Formula	Space group	System	Theory	Remark	Quadrupole coupling eQVzz/h of ⁷⁵As [MHz]	Net spin on the atom (in its Voronoi cell) [electrons]
zinc blende GaAs	F-43m	complex of H in an interstitial position and a Ga vacancy, charge 0, spin 1, about Cs symmetry, nucleus: As with 4 Ga at 2.45 to 2.47 Å, 4.04 Å from the atom with the most spin, mean of 2 alike	DD-PBE0 on HSE06 geometries	the ground state is unsure	9.38	0.042